Computed values

With DFT-PBEsol, we obtain for hcp Zn in P6<sub>3</sub>/mmc, No. 194 a bulk modulus of 85 GPa. Experimentally, it has a bulk modulus of 69.4 GPa (hcp, polycrystal, 293 K). With MACE-MPA-0 (machine-learned potential), we obtain for In<sub>2</sub>GaN<sub>3</sub> in I4/mmm, No. 139 a volume of 12.0 Å³ per atom.